Simulation summary

Formula	Space group	Case	Functional	Volume [Å³/atom]
Ta4ReTe10	Cm, #8	+1% biaxial strain in the (001) plane	r2SCAN+rVV10	27.2
TiZr3Co4	Pmmm, #47	-	MACE-MPA-0 (machine-learned potential)	15.5
Ti4NbCN4	R3m, #160	-	r2SCAN	9.9
Li2BaCd2Ge2	R-3m	-	PBEsol	22.1